First-principles data

crystal & space group & system & theory & remark & isotropic ⁶⁹Ga hyperfine coupling a [MHz] & axial ⁶⁹Ga hyperfine coupling b (A∥ = a + 2b) [MHz] \\
\hline
wurtzite GaN & P63mc & Mn on Ga's site next to Sc on Ga's site, charge -1, spin 5/2, about Cs symmetry, nucleus: Ga with 4 N at 1.90 to 1.97 Å, 3.18 Å from the atom with the most spin, mean of 2 alike & HSE06 & the isotropic part lacks core polarization & 7.44 & 0.60 \\